Formula; Space group; Method; Normalized volume derivative of the magnetic moment, (V/M)(dM/dV); Bulk modulus [GPa]
tetragonal CrFeNi2; #123; r²SCAN; 1.01; 174